According to PBE0, CuAgNa2Te2 [P-6m2, No. 187] has a calculated minimum vertical band gap of 1.838 eV.
According to DFT-r2SCAN, Ga5RuY [P4/mmm, No. 123] has a V/N of 18 Å³/atom.